clean RuAl(110), ordered monolayer of the carboxylic acid C12H25NO2 (R-COOH → RCOO* + ½ H2, R = 11-aminoundecyl); BEEF-vdW on rev-vdW-DF2 geometries (remark: this kind of calculation missed its lab check; r2SCAN+rVV10's magnetism here may be an artefact); packing density with the lowest energy per molecule (out of 3.19, 3.99 and 5.32): 3.99 molecules/nm²
clean TiN(100), ordered monolayer of the alcohol C4H10O (R-OH → RO* + ½ H2, R = butyl); BEEF-vdW on rev-vdW-DF2 geometries (remark: this kind of calculation missed its lab check); packing density with the lowest energy per molecule (out of 3.2, 3.74 and 4.48): 3.20 molecules/nm²